Calculated properties

Formula, Case, Method, Remark, Exit angle of the HCl (loose before the impact) ejected from the front (from the normal) [degrees], off-normal exit angle of the reflected Ar projectile [deg], Angle between the incoming and outgoing velocity vectors of the reflected argon [deg]
"α-quartz SiO2(0001) with 9.7 geminal silanols per nm², after 6.3 exchanges per nm² of OH for Cl", "one impact of a neutral 50 eV Ar atom, incident along the normal, aimed at a point 0.1 Å from the highest Si atom, on a line that passes 1.97 Å from Cl 2.7 Å above the top and 1.32 Å from H 1.7 Å above the top, slab at 0 K", r2SCAN molecular dynamics, "not checked against measurements; one trajectory, not a mean", 73, 21, 159